- C20H24N4O8 [P-1]: r2SCAN+rVV10 per-atom electron population of the occupied N(2p) states 3.6, DOS-weighted average of E − E_VBM over occupied N 2p states -6.22 eV